Computed values

scalar-relativistic r2SCAN gives the sulfur–tellurium neutral-atom pair in isolation (lowest electronic state found, relative to the separated-atom limit) (remark: not checked against measurements) an interatomic potential energy U(r) at r = 1.3 Å of 42.81 eV, an interatomic potential energy U(r) at r = 1.4 Å of 26.98 eV, an interatomic potential energy U(r) at r = 1.5 Å of 15.95 eV, an interatomic potential energy U(r) at r = 1.6 Å of 8.426 eV, an interatomic potential energy U(r) at r = 1.8 Å of 0.180 eV and an interatomic potential energy U(r) at r = 2 Å of -3.008 eV.
scalar-relativistic Hartree-Fock gives the phosphorus–gold neutral-atom pair in isolation (lowest electronic state found, relative to the separated-atom limit) (remark: not checked against measurements) an interatomic potential energy U(r) at r = 1.2 Å of 52.53 eV, an interatomic potential energy U(r) at r = 1.3 Å of 33.31 eV, an interatomic potential energy U(r) at r = 1.4 Å of 21.02 eV, an interatomic potential energy U(r) at r = 1.5 Å of 13.05 eV, an interatomic potential energy U(r) at r = 1.6 Å of 7.849 eV and an interatomic potential energy U(r) at r = 1.8 Å of 2.286 eV.
scalar-relativistic Hartree-Fock predicts that the cadmium–tellurium neutral-atom pair in isolation (lowest electronic state found, relative to the separated-atom limit) (remark: not checked against measurements) has an interatomic potential energy U(r) at r = 2.4 Å of 0.397 eV and an interatomic potential energy U(r) at r = 2.6 Å of -0.181 eV.
scalar-relativistic MP2 predicts that the ruthenium–tungsten neutral-atom pair in isolation (lowest electronic state found, relative to the separated-atom limit) (remark: not checked against measurements; lacks spin-orbit coupling, which matters here) has an interatomic potential energy U(r) at r = 1.2 Å of 73.34 eV and an interatomic potential energy U(r) at r = 1.3 Å of 40.27 eV.
scalar-relativistic MP2 predicts that the scandium–technetium neutral-atom pair in isolation (lowest electronic state found, relative to the separated-atom limit) (remark: not checked against measurements; less sure, as one determinant describes the pair poorly; far from CCSD(T), as second order isn't enough) has an interatomic potential energy U(r) at r = 1.8 Å of -2.872 eV.
scalar-relativistic ωB97M-V predicts that the boron–oxygen neutral-atom pair in isolation (lowest electronic state found, relative to the separated-atom limit) (remark: not checked against measurements) has an interatomic potential energy U(r) at r = 0.25 Å of 628.9 eV, an interatomic potential energy U(r) at r = 0.3 Å of 422.4 eV, an interatomic potential energy U(r) at r = 0.35 Å of 299.1 eV, an interatomic potential energy U(r) at r = 0.4 Å of 221.6 eV, an interatomic potential energy U(r) at r = 0.45 Å of 168.6 eV and an interatomic potential energy U(r) at r = 0.5 Å of 127.0 eV.
scalar-relativistic LDA predicts that a neutral Se atom interacting with a second neutral Se atom in vacuum (lowest electronic state found, relative to the separated-atom limit) (remark: not checked against measurements) has an interatomic potential energy U(r) at r = 0.25 Å of 11655.6 eV, an interatomic potential energy U(r) at r = 0.3 Å of 7508.0 eV, an interatomic potential energy U(r) at r = 0.35 Å of 5012.0 eV, an interatomic potential energy U(r) at r = 0.4 Å of 3501.9 eV, an interatomic potential energy U(r) at r = 0.45 Å of 2496.3 eV and an interatomic potential energy U(r) at r = 0.5 Å of 1821.4 eV.
scalar-relativistic CCSD(T) gives the krypton–lanthanum neutral-atom pair in isolation (lowest electronic state found, relative to the separated-atom limit) (remark: not checked against measurements) an interatomic potential energy U(r) at r = 1.6 Å of 32.75 eV, an interatomic potential energy U(r) at r = 1.8 Å of 16.81 eV, an interatomic potential energy U(r) at r = 2 Å of 8.661 eV, an interatomic potential energy U(r) at r = 2.4 Å of 2.274 eV, an interatomic potential energy U(r) at r = 2.6 Å of 1.103 eV and an interatomic potential energy U(r) at r = 2.8 Å of 0.539 eV.
scalar-relativistic ωB97M-V predicts that the lithium–thallium neutral-atom pair in isolation (lowest electronic state found, relative to the separated-atom limit) (remark: not checked against measurements) has an interatomic potential energy U(r) at r = 0.125 Å of 9962.1 eV, an interatomic potential energy U(r) at r = 0.15 Å of 7067.8 eV, an interatomic potential energy U(r) at r = 0.2 Å of 3925.7 eV, an interatomic potential energy U(r) at r = 0.25 Å of 2427.1 eV, an interatomic potential energy U(r) at r = 0.3 Å of 1608.6 eV and an interatomic potential energy U(r) at r = 0.35 Å of 1106.6 eV.
scalar-relativistic LDA gives an isolated pair of neutral Kr and Au atoms (lowest electronic state found, relative to the separate atoms) (remark: not checked against measurements) an interatomic potential energy U(r) at r = 1.4 Å of 39.56 eV, an interatomic potential energy U(r) at r = 1.5 Å of 25.49 eV, an interatomic potential energy U(r) at r = 1.6 Å of 16.29 eV, an interatomic potential energy U(r) at r = 1.8 Å of 6.371 eV, an interatomic potential energy U(r) at r = 2 Å of 2.244 eV and an interatomic potential energy U(r) at r = 2.2 Å of 0.601 eV.
scalar-relativistic r2SCAN predicts that the beryllium–argon neutral-atom pair in isolation (lowest electronic state found, relative to the separated-atom limit) (remark: not checked against measurements) has an interatomic potential energy U(r) at r = 0.07 Å of 9332.3 eV, an interatomic potential energy U(r) at r = 0.1 Å of 5549.2 eV, an interatomic potential energy U(r) at r = 0.125 Å of 3916.4 eV, an interatomic potential energy U(r) at r = 0.15 Å of 2911.9 eV, an interatomic potential energy U(r) at r = 0.2 Å of 1785.5 eV and an interatomic potential energy U(r) at r = 0.25 Å of 1180.7 eV.
scalar-relativistic r2SCAN predicts that the ruthenium–xenon neutral-atom pair in isolation (lowest electronic state found, relative to the separated-atom limit) (remark: not checked against measurements) has an interatomic potential energy U(r) at r = 0.8 Å of 662.7 eV, an interatomic potential energy U(r) at r = 0.9 Å of 420.9 eV, an interatomic potential energy U(r) at r = 1 Å of 273.8 eV, an interatomic potential energy U(r) at r = 1.1 Å of 178.6 eV, an interatomic potential energy U(r) at r = 1.2 Å of 117.4 eV and an interatomic potential energy U(r) at r = 1.3 Å of 77.47 eV.
scalar-relativistic PBE0 gives the silicon–silver neutral-atom pair in isolation (lowest electronic state found, relative to the separated-atom limit) (remark: not checked against measurements) an interatomic potential energy U(r) at r = 1.8 Å of 0.982 eV, an interatomic potential energy U(r) at r = 2 Å of -0.944 eV and an interatomic potential energy U(r) at r = 2.2 Å of -1.659 eV.
scalar-relativistic r2SCAN predicts that the vanadium–iron neutral-atom pair in isolation (lowest electronic state found, relative to the separated-atom limit) (remark: not checked against measurements) has an interatomic potential energy U(r) at r = 0.5 Å of 1061.0 eV, an interatomic potential energy U(r) at r = 0.6 Å of 530.2 eV and an interatomic potential energy U(r) at r = 0.7 Å of 278.1 eV.
scalar-relativistic Hartree-Fock predicts that an isolated pair of neutral Co and Cd atoms (lowest electronic state found, relative to the separate atoms) (remark: not checked against measurements) has an interatomic potential energy U(r) at r = 0.3 Å of 8228.2 eV, an interatomic potential energy U(r) at r = 0.35 Å of 5539.3 eV, an interatomic potential energy U(r) at r = 0.4 Å of 3854.1 eV, an interatomic potential energy U(r) at r = 0.45 Å of 2777.9 eV, an interatomic potential energy U(r) at r = 0.5 Å of 2032.0 eV and an interatomic potential energy U(r) at r = 0.6 Å of 1068.7 eV.
scalar-relativistic r2SCAN predicts that the bromine–strontium neutral-atom pair in isolation (lowest electronic state found, relative to the separated-atom limit) (remark: not checked against measurements) has an interatomic potential energy U(r) at r = 1.3 Å of 58.67 eV, an interatomic potential energy U(r) at r = 1.4 Å of 40.90 eV, an interatomic potential energy U(r) at r = 1.5 Å of 28.19 eV, an interatomic potential energy U(r) at r = 1.6 Å of 18.76 eV, an interatomic potential energy U(r) at r = 1.8 Å of 7.064 eV and an interatomic potential energy U(r) at r = 2 Å of 0.946 eV.
scalar-relativistic r2SCAN predicts that the scandium–indium neutral-atom pair in isolation (lowest electronic state found, relative to the separated-atom limit) (remark: not checked against measurements) has an interatomic potential energy U(r) at r = 0.3 Å of 6930.7 eV, an interatomic potential energy U(r) at r = 0.35 Å of 4667.9 eV, an interatomic potential energy U(r) at r = 0.4 Å of 3273.2 eV, an interatomic potential energy U(r) at r = 0.45 Å of 2369.2 eV, an interatomic potential energy U(r) at r = 0.5 Å of 1764.5 eV and an interatomic potential energy U(r) at r = 0.6 Å of 1014.5 eV.
scalar-relativistic PBE0 predicts that the beryllium–aluminum neutral-atom pair in isolation (lowest electronic state found, relative to the separated-atom limit) (remark: not checked against measurements) has an interatomic potential energy U(r) at r = 0.6 Å of 107.4 eV, an interatomic potential energy U(r) at r = 0.7 Å of 66.89 eV, an interatomic potential energy U(r) at r = 0.8 Å of 44.25 eV, an interatomic potential energy U(r) at r = 0.9 Å of 30.83 eV, an interatomic potential energy U(r) at r = 1 Å of 22.33 eV and an interatomic potential energy U(r) at r = 1.1 Å of 16.35 eV.
scalar-relativistic MP2 predicts that the ruthenium–cadmium neutral-atom pair in isolation (lowest electronic state found, relative to the separated-atom limit) (remark: not checked against measurements) has an interatomic potential energy U(r) at r = 0.9 Å of 352.2 eV, an interatomic potential energy U(r) at r = 1 Å of 222.3 eV, an interatomic potential energy U(r) at r = 1.1 Å of 144.6 eV, an interatomic potential energy U(r) at r = 1.2 Å of 95.22 eV, an interatomic potential energy U(r) at r = 1.3 Å of 61.34 eV and an interatomic potential energy U(r) at r = 1.4 Å of 40.13 eV.
scalar-relativistic LDA gives a neutral W atom interacting with a second neutral W atom in vacuum (lowest electronic state found, relative to the separated-atom limit) (remark: not checked against measurements) an interatomic potential energy U(r) at r = 1 Å of 258.4 eV.
scalar-relativistic Hartree-Fock gives the zirconium–rhenium neutral-atom pair in isolation (lowest electronic state found, relative to the separated-atom limit) (remark: not checked against measurements; lacks spin-orbit coupling, which matters here) an interatomic potential energy U(r) at r = 1.1 Å of 137.8 eV, an interatomic potential energy U(r) at r = 1.2 Å of 84.63 eV, an interatomic potential energy U(r) at r = 1.3 Å of 51.84 eV, an interatomic potential energy U(r) at r = 1.4 Å of 31.57 eV, an interatomic potential energy U(r) at r = 1.5 Å of 19.23 eV and an interatomic potential energy U(r) at r = 1.6 Å of 12.02 eV.
scalar-relativistic LDA predicts that the manganese–copper neutral-atom pair in isolation (lowest electronic state found, relative to the separated-atom limit) (remark: not checked against measurements) has an interatomic potential energy U(r) at r = 2 Å of -1.789 eV and an interatomic potential energy U(r) at r = 2.2 Å of -2.123 eV.
scalar-relativistic PBE0 gives the sodium–indium neutral-atom pair in isolation (lowest electronic state found, relative to the separated-atom limit) (remark: not checked against measurements) an interatomic potential energy U(r) at r = 0.2 Å of 9774.8 eV, an interatomic potential energy U(r) at r = 0.25 Å of 6007.9 eV, an interatomic potential energy U(r) at r = 0.3 Å of 3958.5 eV, an interatomic potential energy U(r) at r = 0.35 Å of 2761.6 eV, an interatomic potential energy U(r) at r = 0.4 Å of 1981.0 eV and an interatomic potential energy U(r) at r = 0.45 Å of 1431.5 eV.
scalar-relativistic LDA gives the titanium–vanadium neutral-atom pair in isolation (lowest electronic state found, relative to the separated-atom limit) (remark: not checked against measurements) an interatomic potential energy U(r) at r = 0.2 Å of 9560.2 eV, an interatomic potential energy U(r) at r = 0.25 Å of 5958.8 eV, an interatomic potential energy U(r) at r = 0.3 Å of 3857.4 eV, an interatomic potential energy U(r) at r = 0.35 Å of 2578.7 eV, an interatomic potential energy U(r) at r = 0.4 Å of 1790.0 eV and an interatomic potential energy U(r) at r = 0.45 Å of 1290.3 eV.
scalar-relativistic ωB97M-V gives the boron–neon neutral-atom pair in isolation (lowest electronic state found, relative to the separated-atom limit) (remark: not checked against measurements) an interatomic potential energy U(r) at r = 1.2 Å of 4.619 eV, an interatomic potential energy U(r) at r = 1.3 Å of 3.345 eV, an interatomic potential energy U(r) at r = 1.4 Å of 2.499 eV, an interatomic potential energy U(r) at r = 1.5 Å of 1.894 eV, an interatomic potential energy U(r) at r = 1.6 Å of 1.437 eV and an interatomic potential energy U(r) at r = 1.8 Å of 0.808 eV.
scalar-relativistic Hartree-Fock gives an isolated pair of neutral B and Te atoms (lowest electronic state found, relative to the separate atoms) (remark: not checked against measurements) an interatomic potential energy U(r) at r = 1 Å of 55.76 eV, an interatomic potential energy U(r) at r = 1.1 Å of 36.65 eV, an interatomic potential energy U(r) at r = 1.2 Å of 23.29 eV, an interatomic potential energy U(r) at r = 1.3 Å of 13.95 eV, an interatomic potential energy U(r) at r = 1.4 Å of 7.556 eV and an interatomic potential energy U(r) at r = 1.5 Å of 3.321 eV.
scalar-relativistic Hartree-Fock predicts that the tellurium–xenon neutral-atom pair in isolation (lowest electronic state found, relative to the separated-atom limit) (remark: not checked against measurements) has an interatomic potential energy U(r) at r = 0.8 Å of 819.5 eV, an interatomic potential energy U(r) at r = 0.9 Å of 527.9 eV, an interatomic potential energy U(r) at r = 1 Å of 343.5 eV, an interatomic potential energy U(r) at r = 1.1 Å of 229.5 eV, an interatomic potential energy U(r) at r = 1.2 Å of 157.8 eV and an interatomic potential energy U(r) at r = 1.3 Å of 110.9 eV.
scalar-relativistic MP2 gives the arsenic–palladium neutral-atom pair in isolation (lowest electronic state found, relative to the separated-atom limit) (remark: not checked against measurements) an interatomic potential energy U(r) at r = 1 Å of 169.1 eV, an interatomic potential energy U(r) at r = 1.1 Å of 103.3 eV, an interatomic potential energy U(r) at r = 1.2 Å of 62.94 eV, an interatomic potential energy U(r) at r = 1.3 Å of 38.14 eV, an interatomic potential energy U(r) at r = 1.4 Å of 22.65 eV and an interatomic potential energy U(r) at r = 1.5 Å of 12.81 eV.
scalar-relativistic PBE0 gives the oxygen–fluorine neutral-atom pair in isolation (lowest electronic state found, relative to the separated-atom limit) (remark: not checked against measurements) an interatomic potential energy U(r) at r = 0.07 Å of 9409.9 eV, an interatomic potential energy U(r) at r = 0.1 Å of 5602.9 eV, an interatomic potential energy U(r) at r = 0.125 Å of 3926.4 eV, an interatomic potential energy U(r) at r = 0.15 Å of 2879.4 eV, an interatomic potential energy U(r) at r = 0.2 Å of 1714.8 eV and an interatomic potential energy U(r) at r = 0.25 Å of 1125.9 eV.
scalar-relativistic Hartree-Fock predicts that an isolated pair of neutral H and Y atoms (lowest electronic state found, relative to the separate atoms) (remark: not checked against measurements) has an interatomic potential energy U(r) at r = 0.6 Å of 66.39 eV, an interatomic potential energy U(r) at r = 0.7 Å of 40.46 eV, an interatomic potential energy U(r) at r = 0.8 Å of 25.32 eV, an interatomic potential energy U(r) at r = 0.9 Å of 16.12 eV, an interatomic potential energy U(r) at r = 1 Å of 10.25 eV and an interatomic potential energy U(r) at r = 1.1 Å of 6.315 eV.
scalar-relativistic Hartree-Fock predicts that the technetium–hafnium neutral-atom pair in isolation (lowest electronic state found, relative to the separated-atom limit) (remark: not checked against measurements) has an interatomic potential energy U(r) at r = 0.35 Å of 10346.9 eV, an interatomic potential energy U(r) at r = 0.4 Å of 7080.1 eV, an interatomic potential energy U(r) at r = 0.45 Å of 4951.4 eV, an interatomic potential energy U(r) at r = 0.5 Å of 3473.2 eV, an interatomic potential energy U(r) at r = 0.6 Å of 1823.2 eV and an interatomic potential energy U(r) at r = 0.7 Å of 1033.8 eV.
scalar-relativistic ωB97M-V gives the tin–barium neutral-atom pair in isolation (lowest electronic state found, relative to the separated-atom limit) (remark: not checked against measurements) an interatomic potential energy U(r) at r = 0.8 Å of 773.4 eV, an interatomic potential energy U(r) at r = 0.9 Å of 492.5 eV, an interatomic potential energy U(r) at r = 1 Å of 316.1 eV, an interatomic potential energy U(r) at r = 1.1 Å of 208.3 eV, an interatomic potential energy U(r) at r = 1.2 Å of 141.3 eV and an interatomic potential energy U(r) at r = 1.3 Å of 97.97 eV.